{"formula": "clean Si(001)-2×1, with its top layer of Ge", "case": "reaction InCH3(g) → InCH3* (adsorption of a growth species), 2.36 nm² cell", "xc": "HSE06-D3(BJ)//r2SCAN+rVV10", "remark": "its k-points omit Γ, so the gap may be too wide", "computed gap of the thin slab with its surface states (before adsorption) [eV]": 1.27, "highest occupied level of the slab (before adsorption, relative to vacuum) [eV]": -5.49, "lowest unoccupied level of the slab (before adsorption, relative to vacuum) [eV]": -4.22, "computed gap of the thin slab with its surface states (with the molecule adsorbed) [eV]": 1.21, "highest occupied level of the slab (with the molecule adsorbed, relative to vacuum) [eV]": -5.19, "lowest unoccupied level of the slab (with the molecule adsorbed, relative to vacuum) [eV]": -3.98}